Computed values

Task: estimate the vdW-DF2 result for adsorbed SiCl(CH3)3 on the bare (100) facet of ZrN (coverage 0.73 per nm², intact) (remark: at best metastable, as a reacted form is lower in r2SCAN+rVV10).
Answer: shortest Cl-Zr bond length between adsorbate and surface 3.00 angstrom